Calculations on HgZn₄STe₄ (space group Cm) with PBE0 yield a computed widest gap near the Fermi level of 2.201 eV and a computed gap between filled and empty levels of 2.201 eV. Calculations on YScInAl (space group F4̄3m) with GGA-PBEsol yield a Poisson's ratio (Hill average) of 0.328. Calculations on Hf₂Ti₂NiPd (space group Pmn2₁) with vdW-DF-cx yield a density of states within about 0.4 eV of the Fermi level of 1.066 states/eV per atom. With r²SCAN, we obtain for As_Nb in niobium(II) oxide (NbO) (space group Pm3̄m) (site fraction 1/12) a mean distance from the doped site to its 4 nearest neighbours of 2.487 Å and a change in volume per atom of 2.751 %. Calculations on a 2D sheet of Bi₂Sb₂S₃Te₃ (space group Pm) (number of layers: 1) with rVV10 yield a cleavage energy of 0.37 J/m². Calculations on C_Si[0] (next to 4 Si) in Sn₃Si₄C₃ (space group Cm) (30-atom supercell, elemental reference states) with N12 (remark: doubtful: it includes the strain energy of another functional's geometry) yield a defect formation energy of 0.81 eV. With mBEEF, we obtain for a neutral Rh vacancy in TiRh2Al (space group I4/mmm) (32-atom cell) a density of states within about 0.4 eV of the Fermi level of 0.352 states/eV per atom. With r²SCAN, we obtain for Ta2W5 (space group C2/m) a volume of 16.4 Å³ per atom. Calculations on Va_W[0] (site 3 of 3) in W₃Si₅C₈ (space group Cm) (32-atom supercell, elemental reference states) with GGA-PBEsol yield a defect formation energy of 1.72 eV. Calculations on a sheet of WSnS4 (space group Cm) (2 layers) with HSE yield a computed band gap of 0.00 eV. Calculations on Ti_Au[0] in Ti₃AuN₂ (space group P6₃/mmc) (48-atom supercell, elemental reference states) with BEEF-vdW (remark: doubtful: it includes the strain energy of another functional's geometry) yield a defect formation energy of 0.16 eV. Calculations on Ba_K (12-fold site) in glaserite-type K₃ScV₂O₈ (x_Ba = 16.7%) with r2SCAN+rVV10 yield a net spin moment of the cell of 1 μB and a largest spin moment on one atom of 0.274 μB.